At the DFT-LDA level, a (110) film of CuInAl (thickness ~9 Å, Ga replacing the outermost In atoms) shows a work function Φ of 4.4 eV.

According to MACE-MPA-0 (machine-learned potential), neutral Sb on the Ru site (Sb_Ru) (11-fold site) in orthorhombic Ru₂PSb [Pmn2₁, No. 31] (relative to the pure elements, supercell of 32 atoms) has a defect formation enthalpy ΔHf of 1.9 eV.

According to DFT-LDA, a Ge atom occupying a Si lattice site (Ge_Si) (next to 4 Hf and 4 Si) in C49 HfSi₂ [Cmcm, No. 63] (25% Ge substitution) has a density of electronic states g(E) within roughly 0.4 eV on either side of the Fermi level of 0.256 states/eV per atom.

At the GGA-PBEsol level, a neutral O self-interstitial (Oᵢ) in orthorhombic MgCrO₄ [Cmcm, No. 63] (36-atom supercell) shows a computed largest Eg near the Fermi energy of 1.861 eV and a computed HOMO-LUMO gap of 1.861 eV.

At the GGA-PBE level, orthorhombic Sn₉Pb₃O₁₆ [C222, No. 21] (remark: doubtful: it includes the strain energy of another functional's geometry) shows an E_form of -1.1 eV per atom.

According to PET-OMat-S (machine-learned potential), monoclinic NiVTe₄ [P2₁/m, No. 11] has a lowest optical phonon frequency at Γ (imaginary shown as negative) of 26.11 1/cm.

According to r²SCAN, the (110) surface of cubic TiH₂ (thickness t = 14.1 Å) has a surface energy per unit area of 1.7 J m⁻².

At the GGA-PBE level, a neutral Cs interstitial in Cs2SnI6 [Fm-3m] (36-atom cell) shows a computed largest Eg near the Fermi energy of 2.338 eV and a computed HOMO-LUMO gap of 0.000 eV.

According to revPBE+D3(BJ), cubic Ge₅SiN₈ [F4̄3m, No. 216] (remark: doubtful: it includes the strain energy of another functional's geometry) has an E_form of -0.2 eV per atom.

At the r²SCAN level, a Rb atom occupying a Cs lattice site (Rb_Cs) in tetragonal CsCd₄As₃ [P4/mmm, No. 123] (1/4 substitution) shows an a of 4.535 angstrom, a lattice parameter c of 10.89 angstrom, an average distance from the impurity site to the 20 nearest atoms of 4.184 angstrom and a change in cell volume per atom of -0.747 %.

At the GGA-PBE level, a neutral Mo monovacancy (V_Mo) (site 2 of 2) in hexagonal Mo₃CrN₄ [P6̄m2, No. 187] (32-atom supercell) (remark: doubtful) shows a density of electronic states g(E) within roughly 0.4 eV on either side of the Fermi level of 0.533 states/eV per atom.

At the SevenNet-l3i5 (machine-learned potential) level, orthorhombic InGaAlP₃ [Imm2, No. 44] shows an E_form of -0.4 eV per atom.